At the DFT (r2SCAN) level, monoclinic strontium zirconium iridium oxide (Sr2ZrIrO6) (space group C2/m, No. 12) (under an applied pressure of 4 GPa) shows a length of lattice vector a of 9.774 angstrom, a length of lattice vector b of 5.630 angstrom, a lattice parameter c of 5.709 angstrom, a density ρ of 7.207 g/cc, a ⟨d_NN⟩ of 2.100 angstrom and a shortest O–neighbor distance in the first coordination shell of 1.979 angstrom.